Calculated properties

[HSE03] 2H-ZnS: calculated energy gap = 3.32 eV [observed: band gap = 3.91 eV (2H, 2 K, gap at Gamma)]
[PBE] AlB2-type HfB2, -2.4% strain applied along the [0001] axis: calculated energy gap = 0.00 eV [observed: unstrained HfB2 (P6/mmm): band gap = 0 eV (a metal, no gap)]